DFT results

compound & space group & case & functional & calculated band-gap energy [eV] \\
\hline
tetragonal ordered Hf₀.₅Zr₁.₅Zn & P4mm & - & PBEsol & 0.0 \\
tetragonal KGaSe₂ & I-42d & - & HSE06 & 2.7 \\
cubic Ni₃SnN & Pm-3m & - & r2SCAN+rVV10 & 0.0 \\
trigonal Mg₃Zn₃S₂Te₄ & P3m1 & keeping the Cd₃Zn₃S₂Te₄ lattice & mBJ & 1.8 \\
ReSn4 & Fmmm & on the lattice of MnSn4 & HSE12s & 0.0 \\
Fe6BSiGe & P-6 & - & HISS & 0.0 \\
CaZn4Se4Te & Imm2 & - & DD-r2SCANH+SOC & 2.2 \\
Y2IrIn & P4/mmm & - & HSE06 & 0.0 \\
rhombohedral ordered NbAs₀.₅P₀.₅ & R3m & keeping the Hf₂AsP lattice & HSE06 & 0.0 \\
monoclinic ordered Cd₀.₅Hg₀.₅Se₀.₇₅Te₀.₂₅ & Pm & - & HSE06 & 0.2 \\
tetragonal Ag₃Al & I4/mmm & - & PBEsol & 0.0 \\
tetragonal Al₂TeSe₄ & I4/m & 1 GPa & HSE06 & 2.2 \\